DFT results

Task: estimate the r2SCAN+rVV10 result for a surface Ti atom (bonded to 5 O and F; 2.8 Å below the surface's top heavy atom; one of 6 alike) of fluorinated anatase TiO2(101), with 5.2 terminal F and 5.2 bridging F per nm².
Answer: distance from Ti to its nearest bonded O neighbour 1.86 angstrom, length of the longest titanium–oxygen bond 2.00 angstrom and internuclear distance of the titanium-fluorine bond 1.98 angstrom

Task: estimate the r2SCAN+rVV10 result for a surface Ti atom (bonded to 3 O, and to 2 O of the adsorbate; 0.8 Å above the adsorbate-free surface's top heavy atom) beside intact adsorbed O2 on fully oxygen-covered TiN(111), with the O adatoms extending the N sublattice and a third of them carrying H (surface coverage 1.08 nm⁻²) (remark: an idealized termination; at best metastable, as a reacted form is lower; a bond of the surface opens).
Answer: distance from Ti to its nearest bonded O neighbour 1.87 angstrom, length of the longest titanium–oxygen bond 2.11 angstrom, shortest Ti–O bond length to the adsorbate 1.81 angstrom and Ti-O bond length to adsorbate (max) 1.84 angstrom